AlLiTe₂ in #38 / PBE+D3 / computed bandgap energy: 0.00 eV
Al2AsSb in R3m / DFT (LDA) / computed bandgap energy: 0.24 eV
GaTe, two-dimensional (2D) nanosheet, on the lattice of GaSe / DFT-PBE / computed bandgap energy: 0.81 eV
VSnSe2S2 in P3m1, -4.5% uniaxial strain along [1-100] / PBE+D3(BJ) / computed bandgap energy: 0.00 eV